DFT results

[ωB97X-D3(BJ)] gaseous ZrOBr⁻, singlet, anion of: bromooxozirconium: Zr-O distance = 1.750 Å, Zr-Br distance = 2.595 Å, Br-Zr-O angle = 114 degrees
[B3LYP-D4/C-PCM] second transition state in the aqueous cleavage of the Zr-O bond of Zr(OH)3-OZr(OH)3 (a cluster model of ZrO2) by HF2⁻ with NH4⁺, 3 further explicit waters, etchant at 1 mol/L, its parts already together, a path on which the metal first binds the new group; at this point: 2 H transfers: Zr-O distance (bond to the leaving group) = 2.150 Å, magnitude of the imaginary frequency = 180 cm-1
[ωB97X-D3(BJ)] gaseous Zr(OMe)3, name: trimethoxozirconium: Zr-O distance (center to ligand) = 1.932 Å, O-Zr-O angle = 120 degrees
[B3LYP-D4/C-PCM] second transition state in the aqueous cleavage of the Zr-O bond of Zr(OH)3-OZr(OH)3 (a cluster model of ZrO2) by HO2⁻ (keeping its O-O bond), 3 further explicit waters, etchant at 1 mol/L, a path on which the metal first binds the new group; at this point: H transfer: Zr-O distance (bond to the leaving group) = 2.045 Å, magnitude of the imaginary frequency = 591 cm-1
[ωB97X-D3(BJ)] gaseous ZrOF2⁺, doublet, cation of: difluorooxozirconium: Zr-O distance = 1.927 Å, Zr-F distance (center to ligand) = 1.845 Å, F-Zr-F angle = 117 degrees, F-Zr-O angle = 111 degrees
[ωB97X-D3(BJ)] gaseous Zr(OH)2, name: dihydroxozirconium (remark: a ground state's spin is unsure): Zr-O distance (center to ligand) = 1.945 Å, O-Zr-O angle = 146 degrees
[B3LYP-D4/C-PCM] the first transition state in the aqueous cleavage of the Zr-O bond of Zr(OH)3-OSi(OH)3 (a cluster model of a silicate of Zr) by HF, 3 further explicit waters, etchant at 1 mol/L, a path on which the metal first binds the new group; at this point: Zr-F forms: Zr-O distance (bond to the leaving group) = 2.041 Å, magnitude of the imaginary frequency = 90 cm-1, Zr-F distance (forming bond) = 2.859 Å, angle between the forming bond and the bond to the leaving group = 75 degrees
[B3LYP-D4/C-PCM] first transition state in the aqueous cleavage of the Zr-O bond of Zr(OH)3-OZr(OH)3 (a cluster model of ZrO2) by two HF, 3 further explicit waters, etchant at 1 mol/L, its parts already together, a path on which the metal first binds the new group; at this point: Zr-F forms and H transfer: Zr-O distance (bond to the leaving group) = 2.051 Å, magnitude of the imaginary frequency = 416 cm-1, Zr-F distance (forming bond) = 2.832 Å, angle between the forming bond and the bond to the leaving group = 54 degrees
[B3LYP-D4/C-PCM] second intermediate in the aqueous cleavage of the Zr-O bond of Zr(OH)3-OSi(OH)3 (a cluster model of a silicate of Zr) by F⁻, 3 further explicit waters, etchant at 1 mol/L, a path on which the metal first binds the new group; at this point: with the bond whole and a new group other than water on the metal: Zr-O distance (bond to the leaving group) = 2.409 Å, Zr-F distance (new bond) = 2.032 Å, angle between the new bond and the bond to the leaving group = 84 degrees
[B3LYP-D4/C-PCM] aqueous-phase Zr(OH)₃-OZr(OH)₃, pre-attack state, target bond denoted by the dash: Zr-O distance (bond to the leaving group) = 1.965 Å
[B3LYP-D4/C-PCM] fourth transition state in the aqueous cleavage of the Zr-O bond of Zr(OH)3-OZr(OH)3 (a cluster model of ZrO2) by HF2⁻, 3 further explicit waters, etchant at 1 mol/L, a path on which the metal first binds the new group; at this point: 2 H transfers: Zr-O distance (bond to the leaving group) = 2.372 Å, magnitude of the imaginary frequency = 642 cm-1
[B3LYP-D4/C-PCM] second intermediate in the aqueous cleavage of the Zr-O bond of Zr(OH)2F-OZr(OH)3 (a cluster model of ZrO2) by HF with H3O⁺, 3 further explicit waters, etchant at 1 mol/L, its parts already together, a path on which the metal first binds the new group; at this point: with the bond whole and a new group other than water on the metal: Zr-O distance (bond to the leaving group) = 2.134 Å
[ωB97X-D3(BJ)] gaseous Zr(OH), name: hydroxozirconium: Zr-O distance = 1.870 Å
[ωB97X-D3(BJ)] gaseous Zr(OMe)3(SMe)⁻, doublet, anion of: (methanethiolato)trimethoxozirconium (remark: the ion is at best metastable): Zr-O distance (center to ligand) = 2.001 Å, Zr-S distance = 2.574 Å, smallest O-Zr-O angle = 95 degrees, largest O-Zr-O angle = 158 degrees, smallest O-Zr-S angle = 84 degrees, largest O-Zr-S angle = 143 degrees
[ωB97X-D3(BJ)] gaseous ZrOI2⁺, doublet, cation of: diiodooxozirconium: Zr-O distance = 1.689 Å, Zr-I distance (center to ligand) = 2.733 Å, I-Zr-I angle = 72 degrees, I-Zr-O angle = 109 degrees
[PBE0-D3(BJ)] gaseous Zr(OSiMe3)4: Zr-O distance (centre to ligand) = 1.939 Å, intrinsic atomic orbital charge on the central Zr = 1.67 e, Bader charge on the central Zr = 2.67 e